Compound, Space group, System, Method, Remark, Resistivity from phonons at 300 K (in the basal plane) [μΩ cm], Resistivity from phonons at 300 K (along c) [μΩ cm], Electron-phonon coupling constant λ, Electrons' mean free path at 300 K [nm]
InGaTe2, "P4/mmm, #123", -, DFT (PBEsol), -, 25.34, 23.07, 0.811, 6.325
BaCu3, "R-3m, #166", -, DFT (PBEsol), -, 17.59, 64.61, 0.336, 7.862
Mg2ZrRh4Ge, "P4/mmm, #123", -, DFT (r2SCAN), -, 15.64, 13.34, 0.159, 21.86
Nb2V3Al, "R-3m, #166", -, DFT (PBEsol), doubtful, 104.2, 79.96, 1.487, 1.271
BaCuZnIn, "R3m, #160", -, DFT (r2SCAN), -, 30.66, 102.2, 0.772, 5.244
ZrTiLiIn, "P4mm, #99", -, DFT (PBEsol), doubtful, 40.04, 37.63, 0.128, 9.921
IrNiSn4, P4/mmm, on the lattice of CoNiSn4, DFT (PBEsol), -, 9.577, 11.85, 0.226, 17.53
CuAgSn, "R-3m, #166", -, DFT (r2SCAN), -, 8.156, 23.34, 0.373, 13.09